Calculated properties

formula; space group; system; functional; remark; result
alpha-quartz SiO2; P3221, no. 154; substitutional Au impurity at the Si site, charge +1, spin 1, about C1 symmetry, nucleus: O with 2 Si at 1.60 to 1.63 Å, 4.17 Å from the atom with the most spin; HSE06; -; "isotropic part of the ¹⁷O hyperfine tensor -0.38 MHz; anisotropic part b of the ¹⁷O hyperfine interaction (A∥ = a_iso + 2b) -4.45 MHz; quadrupolar coupling constant χ of oxygen-17 -4.69 MHz; η_EFG 0.58; Voronoi spin population of the atom 0.048 electrons; l = 0 projected spin population in the atom's PAW sphere 0.001 electrons"
amorphous AlOF; -; reaction Al* + 3 F* + HCOOH(g) → Al vacancy + AlF2(HCOO)(g) + HF(g) at a top Al atom (originally bonded to 4 F and 2 O), in a rebuilt form of the surface, 1.39 nm² cell; ωB97M-V//r2SCAN+rVV10; "r2SCAN+rVV10 missed its lab check on which materials etch; one site of one small amorphous model"; energy change of the overall reaction per etched atom 5.06 eV
gaseous triisopropoxoaluminium (Al(OiPr)3); -; Al atom (bonded to 3 O), molecule in isolation; HSE06 ΔSCF on r2SCAN+rVV10 geometries; "its lab check passed, but lacked some of these elements; its calibration, in a metal, may not carry over"; Al 2p3/2 BE (vs. E_vac, one-point calibration to experiment) 79.89 eV
CaPd2Al3; P6/mmm; r2SCAN structure; r2SCAN + Boltzmann transport with a constant mean free path; not checked against measurements; "transverse Lorentz-force magnetoresistance Δρ/ρ (mean over three axes, B × MFP = 100 T nm) 7.9 %; transverse Lorentz-force magnetoresistance Δρ/ρ (mean over three axes, B × MFP = 1000 T nm) 130 %; orbital Δρ∥/ρ0 averaged over three axes at Bℓ = 100 T·nm 3.3 %; orbital Δρ∥/ρ0 averaged over three axes at Bℓ = 1000 T·nm 37 %"
CH3CHCH* on the N-terminated ε-TaN(10-11) surface; -; -; RPBE//rev-vdW-DF2; the same calculation in rev-vdW-DF2 missed its lab check; formation energy relative to CH4(g) and H2(g) 2.53 eV
SiO2 on Si(001); -; "Si atom (bonded to 3 Si at 2.33 to 2.39 Å; 0.0 Å from the defect's centre; 0.7 Å into the Si from the interface) at a Si dangling bond (backed by three Si, a model of the Pb1 centre) (charge 0; spin moment 1 μB; 0.7 Å into the Si from the interface) in a stack"; HSE06; one small model of the interface; q_IAO(Si) in the ground state -0.12 e
a free-standing (001) film of 7 cation layers cut from θ (C2/m) Al2O3; -; indexed on a 11.8 × 2.9 × 5.6 Å cell, bare; r2SCAN+rVV10; "not checked against measurements; the k-mesh can miss a band edge"; "electron affinity from the bulk band edge for the surface with the higher vacuum level 4.62 eV; electron affinity from the bulk CBM at the surface with the lower vacuum level 2.85 eV"
OsAl; Pm-3m, no. 221; N_i diffusion, P_N2 = 1 bar, hypothetical dilute solution with compound formation suppressed; r2SCAN+rVV10 + harmonic transition-state theory on rescaled r2SCAN geometries and vibrations; not checked against measurements; "common logarithm of the permeability coefficient in atoms per metre per second at 100 °C -19.9; common logarithm of the permeability coefficient in atoms per metre per second at 400 °C -2.8; common logarithm of the permeability coefficient in atoms per metre per second at 800 °C 5.2"
breakdown of CH3CC already adsorbed on Si-terminated Mo3Si(110) into CH3C* and adsorbed C; -; -; harmonic transition-state theory on optB88-vdW//rev-vdW-DF2; the same calculation in rev-vdW-DF2 missed its lab check on barriers; "log10 k_fwd (s⁻¹) at 200 °C -3.0; log10 k_fwd (s⁻¹) at 300 °C -0.1; log10 k_fwd (s⁻¹) at 400 °C 1.9; log10 of the site-normalized backward rate constant in s⁻¹ at unit coverages, 300 °C 7.1"
solid Ir(C12H21Si)(C2H4)2 (C12H21Si has SMILES Cc1c(C)c([Si](C)(C)C)[c-](C)c1C); -; molecular crystal, SG P-1, 2 f.u./primitive cell, hypothetical packing modeled on the Rh analog; r2SCAN-D4//rev-vdW-DF2; the same calculation in rev-vdW-DF2 missed its lab check on differences between like compounds; "ΔE_sub (static, no vibrations) 104.7 kJ/mol; estimated sublimation enthalpy ΔH_sub at 298 K (static ΔE_sub − 2RT) 99.8 kJ/mol; D4 dispersion contribution to the static sublimation energy 72.5 kJ/mol"
splitting of SiH3SiH2* into co-products SiH3* and SiH2* on the (111) face of molybdenum; -; -; rev-vdW-DF2; this method missed its lab check; reaction barrier measured from the adsorbed reactant 0.16 eV
one F atom replacing one O atom in amorphous In-Ga oxide (In:Ga atomic ratio 1:5); -; for EF at the conduction band minimum and ½F2 and ½O2 reservoirs, at the oxygen site formerly bound to gallium at 1.87, 1.91 and 1.92 Å; DD-PBE0; "a learned potential made the glass; not checked against measurements; one site in one model; includes a lasting rearrangement of the glass"; "formation energy of the defect in the +1 charge state 0.00 eV; formation energy of the defect in the -1 charge state 0.48 eV"
gas-phase dissociation Ru(Me-amd)2(CO)⁺ → Ru(Me-amd)2 + CO⁺; -; Me-amd: N,N'-dimethylacetamidinato; ωB97M-V//ωB97X-D3(BJ); not checked against measurements; dissociation energy at 0 K 9.24 eV
the second intermediate in the aqueous cleavage of the Si-Si bond of SiH2(OH)-Si(SiH3)(GeH3)2 (a cluster model of SiGe) by HF; -; "3 further explicit waters, etchant at 1 mol/L, associative path; at this point: with the bond broken and a new group on the center"; B3LYP-D4/C-PCM; -; "Si–Si_LG distance (LG: leaving group) 4.073 Å; length of the new Si-F bond 1.626 Å; ∠(new ligand–central atom–leaving group) 91 degrees"
O-vacancy defect near the interface of an amorphous Al2O3 film on amorphous In3GaZn2O8; -; 0.4 Å deep in a-In3GaZn2O8, measured from interface 1; HISS; "one site in one model; one charge is only metastable; a lower structure may be missing; the same calculation in HSE06 missed its lab check"; Et − Ev (+2/+1), a-In3GaZn2O8 4.64 eV
Si2N2O; Cmc21, no. 36; vacant N site, μ_tot(q = 0) = 1 μB, μ_tot(q = -1) = 0 μB; DD-r2SCAN; the same atoms are lower as another defect; "transition level ε(0/-) measured from the VBM 4.62 eV; transition level ε(0/-) measured down from the CBM 3.42 eV"
amorphous In-Ga-Zn oxide (In:Ga:Zn = 4:2:3); -; "O atom (neighbours Ga at 1.89 Å (which has 4 O), Zn at 1.97 Å (4 O), In at 2.13 Å (5 O), In at 2.21 Å (5 O); 2.91 Å from the defect) at an O vacancy (charge +2; the missing O was bonded to 1 In, 1 Ga and 2 Zn; nearest metals Zn at 2.1 Å, In at 2.5 Å, Ga at 2.6 Å, Zn at 2.7 Å and Zn at 3.5 Å)"; r2SCAN ΔSCF; "not checked against measurements; a learned potential made the glass; includes a lasting rearrangement of the glass; without the cell's charged background, about 0.2 eV higher per unit of positive charge"; oxygen 1s core-level binding energy minus its mean value in the film without defects 1.37 eV
gas-phase dissociation Ir(EtCp)(CO)2 → Ir(CO)2 + EtCp; -; -; r2SCAN-D4//ωB97X-D3(BJ); not checked against measurements; ΔE_diss(0 K) 4.08 eV
amorphous indium gallium zinc oxide with an atomic ratio of In:Ga:Zn = 1:3:2; -; "O atom (neighbours Ga at 1.84 Å (which has 4 O), Ga at 1.88 Å (3 O), Zn at 2.00 Å (4 O); 2.92 Å from the defect) at an O vacancy (charge +1; the missing O was bonded to 2 Ga and 2 Zn; nearest metals Zn at 1.6 Å, Ga at 1.8 Å, Ga at 2.3 Å, Zn at 2.4 Å and Ga at 3.4 Å)"; r2SCAN; "not checked against measurements; a learned potential made the glass; this form is never the stable one in HSE06"; "oxygen-17 isotropic hyperfine coupling (HFC) -57.3 MHz; ¹⁷O hyperfine principal value (smallest in magnitude) -46.7 MHz; intermediate-magnitude principal component of the oxygen-17 hyperfine interaction -47.0 MHz; principal value of A(¹⁷O) with the largest magnitude -78.3 MHz"
argutite (GeO2); -; complex formed by H in an interstitial position and a vacant Ge site, energetically preferred configuration in each charge state; HSEsol; not checked against measurements; "relaxation volume of the defect with charge -2, electron chemical potential at the VBM 5.5 Å3; trace of the relaxation volume tensor for q = -2, EF at the CBM -11.1 Å3"
InGaZnO4 (R3m) with Ta on 25% of the Zn sites (3.1×10²¹ cm⁻³); -; crystal with Ga and Zn in separate layers, periodic array of neutral dopants, at the undoped r2SCAN lattice, site symmetry m, no spin-orbit coupling; HSE06 on r2SCAN geometries; "this method missed its lab check; another form is close in energy, and other methods may prefer it"; "calculated Eg(charged) − Eg(neutral) for the undoped host with as many extra electrons in jellium -0.433 eV; increase in the optical gap ΔEg,opt (undoped host, equal electron density in jellium) 2.531 eV; electron effective mass from the plasma frequency (undoped host in jellium, same n) 0.707 m_0; unscreened free-carrier plasma energy of the undoped crystal with as many electrons and a uniform neutralising background 3.46 eV"
C; Fd-3m, no. 227; Cr_i diffusion, path: the lowest for long-range travel, charge 0; r2SCAN; -; activation barrier for hopping 3.21 eV
asymmetric 33.6° grain boundary (-2 -13 5)/(-3 -3 2) (Σ33) in fcc Au; -; -; r2SCAN + Landauer transport; "this method missed its lab check; a form of nearly equal energy has another resistance"; "specific resistance 0.296 fΩ m²; mean probability of electron backscattering into the (-2 -13 5) grain for incidence from that grain 22.0 %; mean probability of electron backscattering into the (-3 -3 2) grain for incidence from that grain 18.9 %; area-normalised Landauer conductance, G/A 0.6917 ×10¹⁵ S/m²"
the gas-phase dissociative ionization e⁻ + Mg(vinyl)Cl → Mg(vinyl) + Cl⁺ + 2 e⁻; -; -; ωB97M-V//ωB97X-D3(BJ); not checked against measurements; minimum energy thermochemically required for the reaction at 0 K 17.94 eV